Calculated properties

MACE-MPA-0 (machine-learned potential) run on Y2CuO2 (I4/mmm, no. 139) finished: E_f = -2.3 eV per atom